Computed values

GeSi2N4 (space group No. 6) by DFT (r2SCAN) -> mean high-frequency relative permittivity 4.290, isotropically averaged refractive index n(λ → ∞) 2.071
In2AlGaO6 (space group No. 146) by DFT-PBEsol -> mean high-frequency relative permittivity 4.440, isotropically averaged refractive index n(λ → ∞) 2.107, double refraction (ne − no) -0.062
MgZnO2 (space group No. 115) by DFT-PBE -> mean high-frequency relative permittivity 3.776
K4AgAuP2 (space group C2/m) by DFT-PBEsol (remark: doubtful) -> mean high-frequency relative permittivity 7.115, isotropically averaged refractive index n(λ → ∞) 2.667
SnGe2Si9 (space group No. 8) by DFT-PBEsol (remark: doubtful) -> mean high-frequency relative permittivity 14.58, isotropically averaged refractive index n(λ → ∞) 3.818
Na3Li5Se4 (space group P-43m) by r2SCAN+D3(BJ) -> mean high-frequency relative permittivity 3.802, isotropically averaged refractive index n(λ → ∞) 1.950, double refraction (ne − no) 0.000
ScInN2 (space group R-3m) by DFT-PBEsol -> mean high-frequency relative permittivity 9.093, isotropically averaged refractive index n(λ → ∞) 3.015
InGa2Al3N6 (space group No. 157) by DFT (r2SCAN) -> mean high-frequency relative permittivity 4.995, isotropically averaged refractive index n(λ → ∞) 2.235, double refraction (ne − no) 0.042